Computed values

a single Co adatom on Al(111) with Zr in a quarter of its top layer by r2SCAN+rVV10 (remark: functionals disagree on its spin; the added element's arrangement is assumed) => shortest interatomic distance to Al at the top of the lowest hopping barrier 2.39 Å, h_TS of the easiest hop (zero at the clean surface's outermost atom) 1.65 Å, absolute value of the Hirshfeld-projected spin moment on the adatom, easiest-hop TS 1.89 μ_B